amorphous InGaZnO4, O atom (of a hydroxyl; neighbours Ga at 1.88 Å (which has 4 O), Zn at 2.28 Å (5 O), In at 2.31 Å (3 O); H at 1.021 Å; 1.02 Å from the defect) at interstitial H (charge -1; as a hydroxyl; nearest metals Ga at 2.3 Å, Ga at 2.5 Å, Zn at 2.8 Å, In at 2.9 Å and In at 3.0 Å) by r2SCAN meta-GGA (remark: such values missed their lab check; a learned potential made the glass; it may ionize in a larger cell; metals trap two of the electrons, and in HSE06 such forms are almost never as stable as charge +1; includes a lasting rearrangement of the glass) -> quadrupole coupling C_Q of ¹⁷O -3.89 MHz, field-gradient asymmetry η 0.54